First-principles data

r2SCAN run on Rh3IrZn2 (P4/mmm) finished: shear modulus = 89.3 GPa, Young's modulus = 236 GPa, Poisson ratio = 0.32, density = 12.9 g/cm³, hydrostatic bulk modulus = 220 GPa, universal anisotropy index = 3.0